Calculated properties

When Br substituting for S (site 1 of 8) in Hf2ZrNbS8 [P3m1] (1 in 32) is calculated with r2SCAN+D3(BJ)-ATM, the density of electronic states g(E) within roughly 0.4 eV on either side of the Fermi level is 0.294 states/eV per atom.